Simulation summary

crystal & symmetry & system & functional & remark & result \\
\hline
intermetallic WRh$_3$ & P6$_3$/mmc, No. 194 & vanadium atom occupying a W lattice site, 1 out of 6 & r2SCAN+rVV10 & - & density of states within about 0.4 eV of the Fermi level 0.677 states/eV per atom \\
BiSbSSeTe & Pm, No. 6 & - & HSEsol & doubtful: it includes the strain energy of another functional's geometry & energy of mixing from Sb2SSeTe and Bi2SSeTe in the Pm structure -3.088 meV/atom \\